Simulation summary

* wurtzite ZnSe: r²SCAN thermal expansion contribution to the band gap temperature coefficient at 300 K -0.12 meV/K, zero-point lattice expansion (ZPLE) contribution to the band gap ZPR -20 meV, thermal expansion contribution to the band gap renormalization at 300 K (including zero-point expansion) -43 meV